## cobalt metal in P63/mmc, brittle cleavage along a (0001) sheet of Pt solutes occupying Co lattice sites, platinum sheet concentration 4.78/nm², equivalent to 1 in every 4 primitive planar cells, neutral supercell, split at an interlayer distance of 1.98 Å
RPBE on rescaled PBEsol geometries results
remark: the same calculation in PBEsol missed its lab check
segregation energy per Pt atom from the bulk to the relaxed fracture surface (negative for an embrittler): -0.54 eV
relaxed (W_sep − W_sep,pure)/W_sep,pure: -10.4 %